* a free-standing (101) film of 8 cation layers cut from polar orthorhombic (Pca21) Hf0.5Zr0.5O2, polar axis c, Hf and Zr in alternate planes, 1×2 cell, with 1 × (F⁻ added on the positive face and O replaced by F on the negative face) per 74 Å² cell: r²SCAN+rVV10 (remark: not checked against measurements) effective CN in cation plane 1, counted from the surface toward which the polarization points 5.4, effective CN in cation plane 2, counted from the surface toward which the polarization points 6.5, effective CN in cation plane 3, counted from the surface toward which the polarization points 6.8, effective CN in cation plane 4, counted from the surface toward which the polarization points 6.8, effective CN in cation plane 5, counted from the surface toward which the polarization points 6.7, effective CN in cation plane 6, counted from the surface toward which the polarization points 6.8
* TiSi$_2$ (Fddd), B bound to the Ti vacancy, B next to 4 Si and 2 Ti, including the vacancy's formation, B taken from α-rhombohedral B, removed Ti referred to the pure element: r²SCAN+rVV10 on rescaled r²SCAN geometries (remark: not checked against measurements) solution energy without ZPE correction 4.55 eV